* NaTlRhMo2O3(PO4)3 [P21/m]: r²SCAN+U density 4.70 g/cc, decomposition energy (negative if stable) 39 meV per atom
* KNdF4 [Pnma], (110) slab: r²SCAN γ_surf 0.61 J/m^2